First-principles data

Task: estimate the rVV10 result for NbVS₃Te (P3m1, No. 156).
Answer: net magnetic moment μ 0.12 μ_B/atom